DFT results

- Cs4CaNp3O12 (space group Im-3m): r2SCAN meta-GGA minimum Np–O interatomic distance 1.93 Å, minimum Ca–O interatomic distance 2.46 Å, minimum Cs–O interatomic distance 3.10 Å
- C6H4Cl2CuN2S (space group P21/m): r2SCAN+rVV10 minimum C–H interatomic distance 1.08 Å, minimum C–N interatomic distance 1.35 Å, minimum N–S interatomic distance 1.62 Å, minimum Cu–N interatomic distance 2.03 Å, minimum Cu–Cl interatomic distance 2.28 Å
- La3NiCu2 (space group Pnma, #62): r2SCAN meta-GGA minimum Ni–Cu interatomic distance 2.52 Å, minimum La–Ni interatomic distance 2.76 Å
- Y2ZrIr4Ga3 (space group P-4m2): r2SCAN meta-GGA minimum Ir–Ga interatomic distance 2.47 Å, minimum Zr–Ir interatomic distance 2.64 Å, minimum Y–Ga interatomic distance 3.12 Å
- Sr2CoIrO6 (space group P-1): r2SCAN+U minimum Ir–O interatomic distance 1.93 Å, minimum Co–O interatomic distance 2.03 Å, minimum Sr–O interatomic distance 2.50 Å
- K2F3 (space group Imma, #74): r2SCAN meta-GGA nearest-neighbour F–F distance 1.95 Å, minimum K–F interatomic distance 2.59 Å
- Y2Ni2Pt5Ga (space group P4/mbm, #127): r2SCAN meta-GGA minimum Ni–Pt interatomic distance 2.52 Å, minimum Y–Ni interatomic distance 2.62 Å, minimum Pt–Ga interatomic distance 2.77 Å
- Cs2HfBr4F2 (space group I4/mmm, #139): r2SCAN+rVV10 minimum Hf–F interatomic distance 1.96 Å, minimum Hf–Br interatomic distance 2.64 Å, minimum Cs–Br interatomic distance 3.69 Å
- Ta2Pt3Se8 (space group Pbam, #55): r2SCAN meta-GGA minimum Pt–Se interatomic distance 2.44 Å, minimum Ta–Se interatomic distance 2.57 Å
- Mg6RhAg5 (space group Immm, #71): r2SCAN meta-GGA minimum Mg–Rh interatomic distance 2.72 Å, minimum Mg–Ag interatomic distance 2.79 Å
- PrZn (space group Pm-3m): r2SCAN meta-GGA minimum Pr–Zn interatomic distance 3.21 Å
- C4H7N5O (space group P-1): r2SCAN+rVV10 minimum H–N interatomic distance 1.01 Å, minimum C–H interatomic distance 1.09 Å, minimum C–O interatomic distance 1.22 Å, minimum C–N interatomic distance 1.32 Å
- KSrSb (space group P4/nmm, #129): r2SCAN+rVV10 minimum Sr–Sb interatomic distance 3.30 Å, minimum K–Sb interatomic distance 3.46 Å
- Tl4CaPu3O12 (space group Im-3m, #229): r2SCAN meta-GGA minimum Pu–O interatomic distance 1.92 Å, minimum Ca–O interatomic distance 2.38 Å, minimum Tl–O interatomic distance 3.04 Å
- Sr2Y2Sn2O (space group I4/mmm, #139): r2SCAN meta-GGA minimum Y–O interatomic distance 2.38 Å, minimum Sr–O interatomic distance 2.99 Å, minimum Y–Sn interatomic distance 3.24 Å
- U2PH2Se (space group P-3m1, #164): r2SCAN meta-GGA minimum U–H interatomic distance 2.25 Å, minimum U–P interatomic distance 2.89 Å, minimum H–Se interatomic distance 2.97 Å